| Compound | Symmetry | Case | Theory | Remark | Weakest principal component of the scandium-45 hyperfine interaction [MHz] | ⁴⁵Sc A-tensor principal component of intermediate magnitude [MHz] | Eigenvalue of the hyperfine matrix A(⁴⁵Sc) with the largest absolute value [MHz] | Core contribution to the ⁴⁵Sc Fermi contact term [MHz] |
|---|---|---|---|---|---|---|---|---|
| wurtzite AlN | P63mc | Ca on Al's site next to Sc on Al's site, charge +1, spin 1, about Cs symmetry, nucleus: Sc with 4 N at 2.02 to 2.08 Å, part of the defect, 4.7 Å from the atom with the most spin | HSE06 | transition-metal guests' couplings missed their lab check | 0.08 | -0.15 | -0.34 | -0.01 |
| polar orthorhombic hafnium(IV) oxide | Pca2_1, no. 29 | (C_O + Sc_Hf) complex, charge 0, spin 1/2, on the O site with 3 Hf at a mean 2.10 Å, about C1 symmetry, nucleus: Sc with 6 O at 2.05 to 2.31 Å and 1 C at 2.21 Å, part of the defect, 2.21 Å from the atom with the most spin | HSE06 | transition-metal guests' couplings missed their lab check; this charge is never the stable one; the electron may be partly the host's own | -2.88 | -4.97 | 9.80 | -2.42 |